the calcium hafnium nitride CaHfN2 in No. 194 was studied in HSE06 hybrid DFT, where its energy of formation equals -1.61 eV per atom.

Within r²SCAN+rVV10, Li2SiTeO6 in No. 34 is found to have a shear modulus of 99 GPa and a Young's modulus of 243 GPa.

the lanthanum iridium silicide La2IrSi2 in No. 43 was studied in DFT (PBE), where its volume equals 22.0 Å³ per atom.

Within HSE06 hybrid DFT, B9P11 in No. 6 is found to have a calculated least direct gap of 2.04 eV.

Within DFT (PBE), EuAuIn in Pnma is found to have a net moment of 2.35 μB per atom.

the europium germanide EuGe2 in No. 164 was studied in r2SCAN meta-GGA, where its volume equals 23.8 Å³ per atom.

Within r2SCAN meta-GGA, the palladium beryllium phosphide PdBeP in No. 189 is found to have an energy of formation of -0.08 eV per atom.

Within HSE06+D3, the tungsten fluoride WF3 in No. 12 is found to have an energy of formation of -2.04 eV per atom.

AgPbAuO2 in C2/c was studied in r²SCAN+rVV10, where its shear modulus equals 16 GPa and its Young's modulus equals 45 GPa.

the thorium iron bromide ThFe2Br in No. 164 was studied in r²SCAN+rVV10 (remark: the magnetic order is undecided), where its largest atomic moment equals 2.75 μB, its magnetisation equals 0.53 T, its size of the spin polarisation at Fermi level equals 35 % and its lead of parallel spins over the best other order equals 0.0 meV per magnetic atom.

intermetallic V3Re in No. 225 was studied in r2SCAN meta-GGA (remark: the magnetic order is undecided), where its net moment equals 0.04 μB per atom.

KFe2Se3 in Cmcm was studied in r2SCAN meta-GGA, where its density equals 4.12 g/cm³, its energy above competing phases equals -25 meV/atom and its cohesive energy equals 3.74 eV/atom.